Simulation summary

1. o-Hf₀.₅Zr₀.₅O₂ layer with a TiN(111) electrode on each side, added N atom (bonded to 3 Ti at 2.13 to 2.17 Å and 2 Zr at 2.17 to 2.27 Å; 1.4 Å outside the electrode's outer plane that the polarization points towards) at interstitial N (1.4 Å outside the electrode's outer plane that the polarization points towards) in a stack: r2SCAN ΔSCF (remark: atoms' shifts narrowly missed their lab check; one small model of the interface; the stack's own moments are left out) N 1s BE (vs. E_F, calibrated to one measured line) 396.96 eV, N 1s core-level shift relative to the mean binding energy inside the defect-free electrode -0.11 eV
2. YAl3N4 (Cm), Pt on Y's site, an ordered alloy, in the growth that favours it most, with chemical potentials relative to the elements of -0.45 eV for Pt and -2.89 eV for Y: r2SCAN with HSE06 band edges (remark: the host itself is unstable; the chemical potentials are unsure; not checked against measurements) E_f(q = +2, E_F = E_VBM) 0.65 eV, E_f(q = +1, E_F = E_VBM) 1.41 eV, E_f(q = 0, E_F = E_VBM) 2.97 eV, E_f(q = -1, E_F = E_VBM) 5.16 eV, E_f(q = -2, E_F = E_VBM) 8.15 eV, defect formation enthalpy with the Fermi energy at midgap 2.97 eV
3. single bismuth atom on the (110) face of copper: PBEsol (remark: the same calculation in r2SCAN+rVV10 missed its lab check on barriers) lowest-barrier direction's hop activation energy 0.284 eV, E_a for hopping along the second-fastest diffusion direction 1.390 eV
4. transition state for the gas-phase ligand-exchange reaction SnH₂Cl₂ + BH₃ → SnH₃Cl + BH₂Cl, singlet reaction channel: ωB97X-D3(BJ) r(Sn–Cl) for the bond being broken 2.49 Å, MBO of the breaking Sn–Cl bond 0.57, r(B–H) for the bond being broken 1.25 Å, MBO of the breaking B–H bond 0.68, d(Sn–H) of the forming bond 2.05 Å, Mayer bond index for the forming Sn-H bond 0.27
5. gas-phase dissociative ionization e⁻ + S(OEt)2 → S(OEt) + OEt⁺ (rearranged) + 2 e⁻: CCSD(T)//ωB97X-D3(BJ) (remark: not checked against measurements) thermochemical threshold at 0 K 9.07 eV
6. isolated Au adatom at the B-type step (triangular microfacet) on Ti(0001): PBEsol energy at the lower step edge relative to the terrace -0.221 eV
7. H-terminated GaN(0001) apart from the reaction site, reaction In(CH3)3(g) + NH2* → NH(In(CH3)2)* + CH4(g) (exchange with a surface group; the two bonds swap partners) at a surface Ga atom, H-covered to 0.75 monolayer, next to an H-covered Ga, 1.05 nm² periodic surface cell: HSE06-D3(BJ)//r2SCAN+rVV10 (remark: not checked against measurements; a higher saddle may lie on the way; the saddle covers only a later part of the step; the saddle covers only part of the step; the surface rearranged as it relaxed) E_a,rev (from an intermediate) 0.80 eV
8. adsorbed CH₃C(CH₂)NH on Hf/N-terminated HfN(100): rev-vdW-DF2 adsorbate net charge from Bader charge analysis -0.70 e, work function change upon adsorption at one adsorbate per 1.03 nm² -0.08 eV, top harmonic vibrational frequency of the adsorbed species 3350 cm^-1
9. rutile O₂Sn (P4₂/mnm, No. 136), Hᵢ-Zn_Sn pair, charge 0, spin 1/2, about C1 symmetry, nucleus: Sn with 6 O at 2.01 to 2.07 Å, 4.72 Å from the atom with the most spin: HSE06 (remark: the isotropic part lacks core polarization) Fermi contact term of the ¹¹⁹Sn hyperfine interaction 13.2 MHz, axial component b of the tin-119 hyperfine tensor (A∥ = A_iso + 2b) 0.32 MHz
10. a-In-Zn-O (cation ratio In:Zn = 5:1), O atom (bonded to 3 In; 2.88 Å from the defect) at interstitial H (charge +1; as a hydroxyl; nearest metals In at 2.5 Å, In at 2.6 Å, In at 2.7 Å, In at 2.8 Å and Zn at 2.9 Å): r2SCAN (remark: such values missed their lab check; a learned potential made the glass) ¹⁷O quadrupolar coupling constant C_Q 5.02 MHz, quadrupole asymmetry parameter η 0.34
11. reaction HCl* → Cl* + H* on Ru/Si-terminated CsCl-type RuSi(110) precovered with 8.2 Cl per nm², periodic surface cell of 0.97 square nanometres: rev-vdW-DF2 (remark: the layer has a lower arrangement that the search missed; the surface itself rearranges; the layer rearranges into a higher form than its reference, and a lower one may exist; the search may have missed a lower arrangement of the layer) Cl–H distance in the transition state, breaking bond 1.59 Å, ν_imag of the transition state (magnitude, slab frozen) 747 cm^-1, q_ads(TS), net Bader charge -0.18 e, ZPVE correction to the forward barrier height -0.09 eV
12. SiH₂Cl₂ on the Si-terminated (111) surface of CoSi₂ precovered with 5.4 Co/nm², periodic surface cell of 1.12 square nanometres: optB88-vdW//rev-vdW-DF2 (remark: the same calculation in rev-vdW-DF2 missed its lab check on clean surfaces; an adsorbed state may be short-lived; it may split as it lands; it binds differently on the clean surface) change in adsorption energy relative to the clean surface (positive = weaker binding) -1.83 eV
13. a-In-Ga-O (cation ratio In:Ga = 1:1), H atom (of a hydroxyl; nearest O at 0.980 and 1.66 Å; its O has In at 2.09 Å (which has 6 O), In at 2.23 Å (5 O)) at interstitial H (charge -1; as a hydroxyl; nearest metals Ga at 2.4 Å, In at 2.5 Å, In at 2.6 Å, Ga at 2.6 Å and Ga at 2.8 Å): HSE06 on r2SCAN geometries (remark: such values missed their lab check, which had only other elements; a learned potential made the glass; it may ionize in a larger cell; metals trap two of the electrons, and in HSE06 such forms are almost never as stable as charge +1; includes a lasting rearrangement of the glass) ²H quadrupolar coupling constant (C_Q) 0.235 MHz, quadrupole asymmetry parameter η 0.04
14. amorphous InGaZnO₄ slab bearing 6.9 OH per square nanometer of surface, those unreacted O-H bonds that were held in place (5 per cell) around the step O-H* + O-SiMe2(NMe2)* → (O)2SiMe2* + HNMe2 (earlier: SiMe2(NMe2)2 binds at O-H and loses NMe2 as HNMe2), slab model with a cell area of 1.2 nm²: finite-field PBEsol (remark: not checked against measurements; one small patch, and a learned potential made the glass; each bond is taken as a local mode) total IR intensity of their stretching modes before the reaction step (electric field normal to the surface) 48 km/mol
15. zero-bias MIM junction of FE ZrO₂(111) (Pca2_1) with Ru(0001) on both sides, 6 cation planes thick, hcp Ru strained to fit the film, abrupt single-domain model, polarization counted from cubic fluorite, with 1/2 N added for each outermost cation at its top interface: TASK on r2SCAN+rVV10 geometries (remark: not checked against measurements) difference in average electron barrier height of the two interfaces (polarization up minus down) -0.04 eV
16. β-N₄Si₃ (P6₃/m, No. 176), Ti_Si-P_Si pair, q = -2, S = 1/2, approximately C1 symmetry: HSE06 total spin-up minus spin-down population of the N atoms 0.09 electrons, total spin-up minus spin-down population of the P atoms 0.01 electrons, total spin-up minus spin-down population of the Si atoms 0.05 electrons, total spin-up minus spin-down population of the Ti atoms 0.84 electrons
17. unsupported 6-cation-layer Hf₀.₅Zr₀.₅O₂ (101) slab cleaved from the tetragonal P42/nmc phase, indexed on a 3.6 × 3.6 × 5.2 Å cell, Hf and Zr in alternate planes, with 2 H2O taken up on each face, doped with 2 Gd for Hf and 1 O vacancy per 45 Å² cell, dopants in the middle layers: r2SCAN+rVV10 (remark: not checked against measurements) avg. effective CN of Gd 7.4, average nearest-neighbor bond length of Gd 2.341 Å, mean Bader charge q_B of gadolinium 2.13 e, Gd–Gd nearest-neighbour separation 3.56 Å, smallest separation between gadolinium and a vacant oxygen site 3.98 Å, avg. bond-vector change (far from dopants) 0.11 Å
18. MoO₂Cl₂ adsorbed on the silicon-terminated (112) face of tetragonal MoSi₂ already covered with 5.6 iodine atoms per square nanometer, periodic surface cell of 1.24 square nanometres: RPBE//rev-vdW-DF2 (remark: the same calculation in rev-vdW-DF2 missed its lab check on clean surfaces; the surface itself rearranges; the layer rearranges into a higher form than its reference, and a lower one may exist; the search may have missed a lower arrangement of the layer) adsorption energy (negative values indicate binding) 1.03 eV
19. 4H-CSi, Sc_Si-Cl_C pair, 4H polytype, charge +1, spin 1/2, on the quasi-cubic site of C and the quasi-cubic site of Si, about Cs symmetry, nucleus: Si with 4 C at 1.87 to 1.90 Å, 3.15 Å from the atom with the most spin, mean of 2 alike: r2SCAN on HSE06 geometries Voronoi spin population of the atom 0.018 electrons
20. the reaction Cu(hfac)2* → Cu(CF3C(O)CC(CF3)O)(hfac)* + H* on Al-terminated θ-CuAl2(001) precovered with 1.6 CH3CH(CH2)CH3 per nm², 1.83 nm² cell, hfac: hexafluoroacetylacetonate: optB88-vdW//rev-vdW-DF2 (remark: the same calculation in rev-vdW-DF2 missed its lab check on clean surfaces' barriers; the layer has a lower arrangement that the search missed; the surface itself rearranges; the layer rearranges into a lower form than its reference) apparent activation energy relative to the gas-phase reactant -4.52 eV, ΔΔE_TS (covered − clean, each vs. gas phase) -0.06 eV
21. low quartz (O₂Si), N_O-Hf_Si pair, lowest formation energy configuration for each q: DD-r2SCAN (remark: its two charges lie on unlike sites or axes; not checked against measurements) ε(2+/+) − E_v 2.69 eV
22. Si₃Ti₅ (P6₃/mcm, No. 193), added Au atom, on a Si site, having kicked out the Si atom: r2SCAN Au site moment, m(Au) 0 μ_B, defect relaxation volume 18.6 Å³, minimum Au-Ti distance 2.68 Å, minimum Au-Si distance 2.96 Å
23. LaF₃ (0001) surface, ligand transfer F* + AlCl(CH3)2 → CH3* + AlFCl(CH3), which hands CH3 to a top La atom (originally bonded to 9 F; already with 1 CH3 in place of as many F), in-plane supercell area: 1.33 nm2: transition-state theory on r2SCAN+rVV10 (remark: this method missed its lab check on barriers; a higher saddle may lie on the way; a lower path may exist; the products lie above the transition state) common logarithm of the elementary-step rate constant in s⁻¹ at 150 °C, referenced to the adsorbed state -12.4, common logarithm of the elementary-step rate constant in s⁻¹ at 250 °C, referenced to the adsorbed state -7.7, common logarithm of the elementary-step rate constant in s⁻¹ at 350 °C, referenced to the adsorbed state -4.4
24. interstitial C near the interface between nitrided SiO₂ and the polar faces of 4H-SiC, 0.6 Å into the amorphous SiO2 from interface 2, the C face, (000-1), of 4H-SiC against nitrided SiO2, bonded to 1 N + 1 O + 1 Si at charge +2, bonded to 1 N + 1 O + 2 Si at charge -2: HSE06 (remark: one site in one model) total spin magnetization in charge state +2 0.00 μ_B, nearest-neighbour distance of the C atom (C–O), q = +2 1.274 Å, IAO charge of the C atom, charge state +2 0.23 e
25. Mo(CH₂CHCHCH₂)₃ adsorbed on H-precovered Mo(110) with 11.4 H atoms per nm², periodic surface cell of 1.75 square nanometres: rev-vdW-DF2 adsorbate net charge from Bader charge analysis -2.13 e, adsorption-induced work function shift Δφ -1.01 eV, top harmonic vibrational frequency of the adsorbed species 3108 cm^-1
26. the gas-phase ion-pair formation e⁻ + TeH(NiPr2) → TeH⁻ + NiPr2⁺ (rearranged) + e⁻: B2GP-PLYP-D3(BJ)//ωB97X-D3(BJ) (remark: not checked against measurements) thermochemical threshold at 0 K 4.29 eV
27. interstitial Y in amorphous SiOCN containing 11% H, q = +1, E_F = E_g/2 above the VBM, average of the lowest-energy sites of all cells: PBEsol on r2SCAN geometries (remark: not checked against measurements; the glass is a bond-switching model) heat of solution relative to bulk Y -1.28 eV, solution energy relative to a free Y atom -5.89 eV
28. reaction AlH(CH₃)₂Cl* + RuCl₃* → Al(CH₃)₂Cl* + RuHCl₃* on the Al/Ru-terminated RuAl(110) surface: optB88-vdW//rev-vdW-DF2 (remark: the same calculation in rev-vdW-DF2 missed its lab check; an earlier saddle may be higher; the top lies below the separated reactants or products) activation energy relative to the separately adsorbed reactants -0.19 eV
29. Rh(EtCp)(cod) adsorbed on Rh(211) precovered with 7.9 O per nm², 1.78 nm² cell, cod: 1,5-cyclooctadiene: RPBE//rev-vdW-DF2 (remark: the same calculation in rev-vdW-DF2 missed its lab check on clean surfaces; an adsorbate's ring lies on the surface, and has nearly left its metal; an adsorbed state may be short-lived; the clean surface was searched harder than the layer; it binds differently on the clean surface) change in adsorption energy relative to the clean surface (positive = weaker binding) -0.11 eV
30. hydroxylated wurtzite ZnO(0001), with 5.6 bridging OH per nm², N atom (in C4H13N2OSn; bonded to 2 C and Sn) of the adsorbed product of the step O-Sn(NMe2)3* + H2O → O-Sn(NMe2)2(OH)* + HNMe2 (earlier: Sn(NMe2)4 binds at O-H and loses NMe2 as HNMe2), coverage 0.92 per nm²: HSE06 ΔSCF on r2SCAN+rVV10 geometries (remark: not checked against measurements; the slab has an unscreened polarization field; the product may have lower forms) N 1s binding energy shift with respect to N bound to 2 C and one Sn in gas-phase TDMASn -2.31 eV
31. pseudomorphic Si0.5Ge0.5 on Si(001), Ge atom (bonded to 2 Si at 2.38 to 2.40 Å and 2 Ge at 2.42 to 2.45 Å; 3.8 Å from the defect's centre; 2.1 Å into the Si0.5Ge0.5 from the interface) at a Ge vacancy (charge -1; spin moment 1 μB; 4.9 Å into the Si0.5Ge0.5 from the interface) in a stack: PBEsol ΔSCF on HSE06 geometries (remark: atoms' shifts narrowly missed their lab check; one small model of the interface) Ge 2p chemical shift due to initial-state effects, relative to the same atom in the defect-free system -0.19 eV, final-state component of the Ge 2p CLS vs. the same atom in the defect-free cell -0.07 eV
32. NNb₂ (P-31m, No. 162), interstitial Ga diffusion: r2SCAN gallium Bader net charge in the minimum-energy state -1.07 e, magnetic moment of Ga in the lowest-energy state 0 μ_B, relaxation volume Ω_rel of the lowest-energy state 18.4 Å³, minimum Ga-Nb distance in the ground state 2.38 Å, minimum Ga-N distance in the ground state 2.74 Å